K2SnI2Cl2 (C2/m) by HSE06 hybrid DFT => theoretical band-gap energy 2.92 eV
Nb3TeI7 (P63mc) by HSE06 hybrid DFT => theoretical band-gap energy 1.23 eV
Ag$_{2}$In$_{2}$Ga (C2/m, monoclinic) by r2SCAN meta-GGA => theoretical band-gap energy 0.00 eV
CaCuF$_{5}$ (P2$_{1}$/c, monoclinic) by HSE06 hybrid DFT => theoretical band-gap energy 3.67 eV
Na$_{2}$SrAl$_{4}$Si$_{4}$O$_{16}$ (Iba2, orthorhombic) by HSE06 hybrid DFT => theoretical band-gap energy 6.63 eV
Gd3Cu2CmO8 (P4mm) by HSE06 hybrid DFT => theoretical band-gap energy 1.89 eV
PdSiP (C2/m, monoclinic) by HSE06 hybrid DFT => theoretical band-gap energy 0.00 eV
MgGa2H2F6 (P-3m1) by HSE06 hybrid DFT => theoretical band-gap energy 7.64 eV